Computed values

In-Zn-O in the amorphous phase (In:Zn at. ratio 5:1), In atom (bonded to 6 O; 3.85 Å from the defect) at an O vacancy holding two H (charge 0; as two H on metals; the missing O was bonded to 3 In; nearest metals In at 2.0 Å, In at 2.3 Å, In at 2.5 Å, Zn at 2.9 Å and In at 3.4 Å) by r²SCAN (remark: such values missed their lab check, which had only other elements; a learned potential made the glass; the sign means little, as η is near 1) → quadrupole coupling C_Q of ¹¹⁵In 186 MHz, field-gradient asymmetry η 0.98